Simulation summary

CHCCHO* + O* -> CHCCO* + OH* on Cu (111)
functional: harmonic transition-state theory on RPBE//rev-vdW-DF2
log10 of the forward rate constant in s⁻¹ (200 °C, per site at unit coverages): 5.7
log10 of the forward rate constant in s⁻¹ (300 °C, per site at unit coverages): 7.2
log10 of the forward rate constant in s⁻¹ (400 °C, per site at unit coverages): 8.2
log10 of the backward rate constant in s⁻¹ (300 °C, per site at unit coverages): 3.1